compound & space group & functional & nearest neighbours (Sm–S) [Å] & nearest neighbours (Nd–S) [Å] & nearest neighbours (Na–S) [Å] \\
\hline
monoclinic Na2 Nd1 S4 Sm1 & P2/m & r²SCAN & 2.81 & 2.84 & 2.94 \\